Computed values

We ran r²SCAN+rVV10 on a 5-layer stack of MoS2 in AbA BcB CbC AcA CbC stacking (atomic planes listed from the bottom, A/B/C for anions and a/b/c for cations) (remark: not checked against measurements) and found that its avg. ESP at layer 5 atoms minus avg. ESP at layer 4 atoms (bottom-up numbering) is -61.8 mV and its interlayer electron transfer from layer 4 up to layer 5 is 1.81 ×10¹² cm⁻².

When a 5-layer stack of BN in Ab Ba Ab Ba Ab stacking (atomic planes listed from the bottom, A/B/C for anions and a/b/c for cations) is calculated with r²SCAN+rVV10 (remark: not checked against measurements), the avg. ESP at layer 5 atoms minus avg. ESP at layer 4 atoms (bottom-up numbering) is -26.2 mV and the interlayer electron transfer from layer 4 up to layer 5 is 0.17 ×10¹² cm⁻².

When 5L WS2 (AbA BcB AbA BaB AcA) (atomic planes listed from the bottom, A/B/C for anions and a/b/c for cations) is calculated with r²SCAN+rVV10 (remark: not checked against measurements), the avg. ESP at layer 5 atoms minus avg. ESP at layer 4 atoms (bottom-up numbering) is -60.5 mV and the interlayer electron transfer from layer 4 up to layer 5 is 1.71 ×10¹² cm⁻².

When rhombohedrally stacked 8-layer MoSe2 with the layer sequence AbA BcB CaC AbA BcB CaC AbA BcB (atomic planes listed from the bottom, A/B/C for anions and a/b/c for cations) is calculated with r²SCAN+rVV10 (remark: not checked against measurements), the avg. ESP at layer 5 atoms minus avg. ESP at layer 4 atoms (bottom-up numbering) is -50.0 mV, the interlayer electron transfer from layer 4 up to layer 5 is 1.52 ×10¹² cm⁻², the avg. ESP at layer 6 atoms minus avg. ESP at layer 5 atoms (bottom-up numbering) is -50.0 mV, the interlayer electron transfer from layer 5 up to layer 6 is 1.52 ×10¹² cm⁻², the avg. ESP at layer 7 atoms minus avg. ESP at layer 6 atoms (bottom-up numbering) is -50.0 mV and the interlayer electron transfer from layer 6 up to layer 7 is 1.51 ×10¹² cm⁻².

When a 5-layer stack of WSe2 in AbA CaC AbA BaB AbA stacking (atomic planes listed from the bottom, A/B/C for anions and a/b/c for cations) is calculated with r²SCAN+rVV10 (remark: not checked against measurements), the avg. ESP at layer 5 atoms minus avg. ESP at layer 4 atoms (bottom-up numbering) is -7.2 mV and the interlayer electron transfer from layer 4 up to layer 5 is 0.10 ×10¹² cm⁻².